| compound | space group | system | method | remark | result |
|---|---|---|---|---|---|
| the aqueous conversion of [Sr(C4H4O6)(OH)(H2O)5]⁻ (dodecahedral, singlet, ligand bound by 2 carboxyl O, protonated at alcohol O ×2) to [Sr(C4H4O6)(OH)(H2O)5]⁻ (capped trigonal prismatic, singlet, ligand bound by 1 carboxyl O, protonated at alcohol O ×2) | - | ligand, in any protonation state: L-tartrate | ωB97M-V/SMD//B3LYP-D4 with 12 explicit outer waters and a learned potential's vibrations | not checked against measurements; unsure by about 10 kJ/mol | change in standard Gibbs free energy at 25 °C 6.0 kJ mol⁻¹ |
| the reaction CH3CH2OH* → CH3CHOH* + H* on Ru(0001) precovered with 1.3 dmbd per nm² | - | 1.59 nm² cell, dmbd: 2,3-dimethylbutadiene | rev-vdW-DF2 | this method missed its lab check on clean surfaces' barriers; any barrier to entering the layer is left out | transition-state energy relative to the gas-phase reactant 0.00 eV |
| free-standing 4-cation-layer film of hexagonal P-3m1 La2O3 with (0001) faces | - | 3.9 × 3.9 × 6.1 Å cell setting, -2% equibiaxial strain, adsorbate-free | PBEsol on r²SCAN+rVV10 geometries | not checked against measurements | E_surf (mean of both faces, relative to the equally strained crystal) 0.70 J/m^2; energy relative to the bulk hexagonal (P-3m1) phase without strain 292.0 meV per cation; energy of the equally strained crystal that it was cut from relative to the bulk hexagonal (P-3m1) phase without strain 10.5 meV per cation; absolute vacuum-level difference between the two surfaces 0.00 eV |
| hydroxylated m-ZrO2(-111) slab carrying 4.5 bridging OH groups per square nanometre | - | reaction O-Zr(OMe)3* + H2O → O-Zr(OH)(OMe)2* + MeOH (co-reactant's ligand exchange; following O-H* + Zr(OMe)4 → O-Zr(OMe)3* + MeOH; the grafted Zr is bonded to two O of the surface), 1.33 nm² supercell | rev-vdW-DF2//r²SCAN+rVV10 | not checked against measurements | reactant adsorption energy (negative if bound) -1.03 eV; overall reaction energy ΔE (isolated reactants → isolated products) 0.15 eV; reaction energy ΔE at the best site sampled, with reactants and products at infinite separation 0.11 eV; energy change on going from infinitely separated reactants to surface-bound products, before any desorb -0.47 eV; E_des of the gas-phase product 0.62 eV |
| TiN(001)/m-HfO2(010)/TiN(001) (+7.5 O/nm²) | - | O atom (bonded to 1 H at 1.01 Å, 1 Ti at 2.05 Å and 2 Hf at 2.33 to 2.34 Å; bonded to the added H; 2.2 Å into the monoclinic HfO2(010) from the electrode's outer plane) at H on O's site (2.0 Å into the monoclinic HfO2(010) from the electrode's outer plane) in a stack | r²SCAN ΔSCF | atoms' shifts narrowly missed their lab check; one small model of the interface; includes a wider rearrangement of the stack; atoms move off their sites; the oxide's binding energies are probably too high | O 1s core-electron binding energy (CEBE) from the Fermi level, with one-line calibration to experiment 531.05 eV |
| monoclinic hafnia | P2_1/c | defect pair of indium incorporated on the hafnium sublattice and niobium incorporated on the hafnium sublattice, charge +1, spin 1/2, about C1 symmetry, nucleus: O with 2 Hf at 2.03 to 2.09 Å and 1 In at 2.09 Å, 2.81 Å from the atom with the most spin | HSE06 | - | principal component of A(¹⁷O) with the smallest absolute value 0.44 MHz; ¹⁷O A-tensor eigenvalue of intermediate magnitude 0.67 MHz; largest-magnitude principal value of the ¹⁷O hyperfine tensor -11.1 MHz; core contribution to the ¹⁷O Fermi contact term 2.93 MHz |
| hydroxylated α-Al2O3(0001) with a bridging OH density of 15.3 nm⁻² | - | band of the symmetric C-H stretch of CH3 bonded to O (2 modes per cell) at the reacting site after the step O-H* + SiPh(OMe)3 → O-SiPh(OMe)2* + MeOH, cell area 1.4 nm² | rev-vdW-DF2 | not checked against measurements; the product may have lower forms | IR intensity per cell with the field normal to the surface 53 km/mol |
| amorphous InGaZnO4 of low density (4.75 g/cm³) | - | In atom (neighbours O at 2.10, 2.13, 2.16, 2.25 and 2.39 Å; nearest metal Zn at 3.19 Å; 3.67 Å from the defect) at an O vacancy (charge +1; the missing O was bonded to 1 In, 1 Ga and 2 Zn; nearest metals Ga at 2.0 Å, In at 2.1 Å, Zn at 2.7 Å, Zn at 2.8 Å and In at 3.3 Å) | LAK on r²SCAN geometries | a learned potential made the glass; this form is never the stable one in HSE06 | site-projected s spin magnetisation (PAW sphere) 0.025 electrons; p-orbital spin population in the atom's PAW sphere 0.021 electrons; nd↑ − nd↓ in the atom's PAW sphere 0.009 electrons |
| a single Bi adatom on Si(100)-(2×1), with one H on each dimer atom | - | - | transition-state theory on r²SCAN+rVV10 | this method missed its lab check on barriers; it may desorb before it hops; the search for paths was incomplete; a lower route may have been missed; the prefactor is assumed, and may be tenfold off | adatom hop rate per path along the easy diffusion direction at 25 °C 4.4e-19 s⁻¹; adatom hop rate per path along the easy diffusion direction at 100 °C 1e-12 s⁻¹; adatom hop rate per path along the easy diffusion direction at 250 °C 1.9e-05 s⁻¹; adatom hop rate per path along the easy diffusion direction at 400 °C 0.22 s⁻¹ |
| cubic Cu (copper) | Fm-3m | interstitial B paired with Ni substituting for Cu, cell with 108 lattice sites, defect–defect distance 4.03 Å, 1 bridging host atom, B 6-fold coordinated to Cu | r2SCAN | - | d_min(B-Cu) 1.94 Å |
| beta-Ga2O3 | C2/m | Li on Ga's site next to S on O's site, charge -1, spin 1/2, on the Ga site with 4 O at a mean 1.84 Å and the O site with 3 Ga at a mean 1.91 Å, about Cs symmetry, nucleus: Ga with 4 O at 1.79 to 1.88 Å, 3.36 Å from the atom with the most spin, mean of 2 alike | r²SCAN on HSE06 geometries | this charge is never the stable one | CQ(⁶⁹Ga) 22.3 MHz; N↑ − N↓ in the atom's Voronoi cell -0.001 electrons |
| α-cristobalite SiO2(101) surface with 4.9 single silanol groups per nm² | - | N atom (in C4H13MoN2O; bonded to 2 C and Mo; one of 2 alike) of the adsorbed product of the step O-Mo(NMe2)3* + H2O → O-Mo(NMe2)2(OH)* + HNMe2 (earlier: Mo(NMe2)4 binds at O-H and loses NMe2 as HNMe2), at a coverage of 0.61/nm² | HSE06 ΔSCF on r²SCAN+rVV10 geometries | its lab check passed, but had no case like this; not fully relaxed in its magnetic state; the product may have lower forms | binding energy Eb of the nitrogen 1s level with respect to the vacuum level of the surface without adsorbates (calibrated to one measured line) 403.89 eV |